Computed values

1. substitutional Ti on the Co site at the coincidence-site interface of Si-terminated CoSi2(111) and elemental Ru(0001), 1 solute per 0.86 nm², 7:13 surface unit cell match, twist angle 5.2°, Ru strain 2% and 2%: RPBE (remark: not checked against measurements; an idealized interface, with no sites tried inside the Ru) segregation energy from its most stable form, off the lattice sites beside an empty Co site, in bulk CoSi2 (negative if bound) (most stable site) -1.05 eV